Simulation summary

Q: What does r2SCAN+rVV10 give for LiCmTe2 (space group R-3m, No. 166)?
A: The volume is 29.4 Å³ per atom.

Q: What does DFT-r2SCAN give for NbWFe4 (space group P-3m1)?
A: The volume is 13.3 Å³ per atom.

Task: estimate the r2SCAN+U result for double perovskite CrMnLa2O6.
Answer: volume 12.0 Å³ per atom

Q: What does DFT-r2SCAN give for ZrPS (space group P4/nmm, No. 129)?
A: The volume is 17.0 Å³ per atom.

Q: What does r2SCAN+U give for VNiFrF6 (space group Imma, No. 74)?
A: The volume is 15.7 Å³ per atom.

Task: estimate the r2SCAN+U result for MnNbO4 (space group I-4m2).
Answer: volume 12.3 Å³ per atom

Q: What does DFT-r2SCAN give for CuLi3O2 (space group Ibam, No. 72)?
A: The volume is 9.1 Å³ per atom.

Task: estimate the r2SCAN+U result for PuFrO4 (space group P4/mmm, No. 123).
Answer: volume 19.0 Å³ per atom